Simulation summary

SrY3In4 (P4/mmm), neutral Y-on-Sr antisite, 32-atom cell, from the pure elements
functional: MACE-MPA-0 (machine-learned potential)
ΔEf: -0.31 eV